{"formula": "MgHg2Se3", "sg": "Imm2", "case": "(100) surface, 4.3 Å film", "xc": "DFT-r2SCAN", "ionization potential (IP) [eV]": 5.90}
{"formula": "Ca2SF2", "sg": "P-3m1", "case": "(11-20) surface, 9.7 Å film", "xc": "SG4", "ionization potential (IP) [eV]": 4.45}
{"formula": "Fr2PdBr6(111) slab", "sg": "Fm-3m", "case": "film 18.6 angstroms in thickness", "xc": "r²SCAN+D3(BJ)+SOC", "ionization potential (IP) [eV]": 6.22}
{"formula": "CdGaSbSe(11-20) slab", "sg": "R3m", "case": "film 19.4 angstroms in thickness", "xc": "DFT-HSE06", "ionization potential (IP) [eV]": 5.28}
{"formula": "NaBTiO4(100) slab", "sg": "I-4", "case": "film 4.9 angstroms in thickness", "xc": "DFT-PBEsol", "ionization potential (IP) [eV]": 5.64}
{"formula": "CuPS(010) slab", "sg": "Pnma", "case": "film 7.1 angstroms in thickness", "xc": "DFT-HSE06", "ionization potential (IP) [eV]": 5.53}
{"formula": "nickel disulfide", "sg": "P21/c", "case": "sheet, 4 ML", "xc": "vdW-DF3-opt2", "ionization potential (IP) [eV]": 5.06}
{"formula": "K2MnCl4Br2", "sg": "I4/mmm", "case": "(101) surface, 22.6 Å film", "xc": "DFT-r2SCAN", "ionization potential (IP) [eV]": 6.67}
{"formula": "AuAlS2(001) slab", "sg": "C2/c", "case": "film 11.7 angstroms in thickness", "xc": "rev-vdW-DF2", "ionization potential (IP) [eV]": 5.88}
{"formula": "SnF3(001) slab", "sg": "Fm-3m", "case": "film 13.0 angstroms in thickness", "xc": "DFT-HSE06", "ionization potential (IP) [eV]": 8.38}
{"formula": "CsBeF3(001) slab", "sg": "P212121", "case": "film 12.9 angstroms in thickness", "xc": "DFT (LDA)", "ionization potential (IP) [eV]": 7.46}
{"formula": "ordered Mg0.2Cd0.8Se(010) slab", "sg": "Cm", "case": "film 4.3 angstroms in thickness", "xc": "r²SCAN+D4", "ionization potential (IP) [eV]": 6.13}
{"formula": "Na2SrO2(11-20) slab", "sg": "P-3m1", "case": "film 9.4 angstroms in thickness", "xc": "DFT-r2SCAN", "ionization potential (IP) [eV]": 3.66}
{"formula": "γ-tellurium dioxide(100) slab", "case": "film 10.7 angstroms in thickness", "xc": "DFT-PBEsol", "ionization potential (IP) [eV]": 6.47}
{"formula": "ZrSnS2Se2", "sg": "Pmn21", "case": "sheet, 3 ML", "xc": "HSE06+D3(BJ)", "ionization potential (IP) [eV]": 6.62}
{"formula": "CsCuSe(100) slab", "sg": "Cmcm", "case": "film 10.9 angstroms in thickness", "xc": "DFT-HSE06", "ionization potential (IP) [eV]": 3.04}
{"formula": "Cs2PbSbH", "sg": "P21/m", "case": "(010) surface, 7.0 Å film", "xc": "DFT-r2SCAN", "ionization potential (IP) [eV]": 3.12}
{"formula": "Ca2AsI(11-20) slab", "sg": "R-3m", "case": "film 6.5 angstroms in thickness", "xc": "DFT-r2SCAN", "ionization potential (IP) [eV]": 3.72}
{"formula": "SrCaMgAsSb(100) slab", "sg": "Cmc21", "case": "film 9.0 angstroms in thickness", "xc": "HLE16", "ionization potential (IP) [eV]": 4.23}
{"formula": "ScAuSnS2Se(010) slab", "sg": "Cmcm", "case": "film 7.0 angstroms in thickness", "xc": "DFT-PBEsol", "ionization potential (IP) [eV]": 5.28}
{"formula": "lanthanum niobate(010) slab", "sg": "P2/c", "case": "film 17.0 angstroms in thickness", "xc": "DFT-r2SCAN", "ionization potential (IP) [eV]": 7.04}
{"formula": "YAgSe2", "sg": "P-3m1", "case": "(11-20) surface, 8.0 Å film", "xc": "optB88-vdW", "ionization potential (IP) [eV]": 5.56}
{"formula": "barium nickelate(11-20) slab", "sg": "P63mc", "case": "film 11.2 angstroms in thickness", "xc": "DFT-r2SCAN", "ionization potential (IP) [eV]": 5.02}
{"formula": "Ca4BiTe2Br", "sg": "I4/mmm", "case": "(100) surface, 9.4 Å film", "xc": "HISS+SOC", "ionization potential (IP) [eV]": 3.97}